Calculated properties

* KCuIO5 (C2/c): r2SCAN meta-GGA maximum local magnetic moment 0.60 μB, saturation magnetic polarisation Js 0.00 T, energy of the lowest non-ferromagnetic order relative to the ferromagnetic state -42 meV per magnetic atom